Within PBEsol, W at the Σ11 [1-10] symmetric tilt grain boundary with (332) boundary plane in fcc Cu (number of solute atoms per unit GB area = 0.83 nm⁻²) (remark: the same calculation in r2SCAN missed its lab check) is found to have an E_seg at the most stable site (reference: most stable site in bulk Cu, negative = bound) of -0.24 eV.